Computed values

* Yb4Mg4Fe3H22 (space group P-43m): HSE06 + spin-orbit coupling (remark: The holes are so heavy that they may hop rather than move in bands, which the calculation assumes) undoped Seebeck coefficient with scattering by density of states (900 K) -683 μV/K
* Ag2CuSbS4 (space group I-42m): HSE06 + spin-orbit coupling undoped Seebeck coefficient with scattering by density of states (600 K) -565 μV/K, undoped Seebeck coefficient with scattering by density of states (900 K) -368 μV/K
* Rh8Zn5B4 (space group Cmmm): r2SCAN + spin-orbit coupling (remark: The undoped crystal's own electrons and holes change the coefficient by 10 μV/K or more up to 10²¹ per cm³ at 300 K, up to 10²¹ at 600 K and up to 10²¹ at 900 K, and the second set's often at heavier doping and lower temperature too. Those values hang on the overlap, and on giving electrons and holes the same relaxation time. r2SCAN can close a real gap) undoped Seebeck coefficient with scattering by density of states (300 K) 0 μV/K, undoped Seebeck coefficient with scattering by density of states (600 K) 5 μV/K, undoped Seebeck coefficient with scattering by density of states (900 K) 4 μV/K
* CuIn2AsS2 (space group I-4m2): HSE06 + spin-orbit coupling undoped Seebeck coefficient with scattering by density of states (600 K) -493 μV/K, undoped Seebeck coefficient with scattering by density of states (900 K) -309 μV/K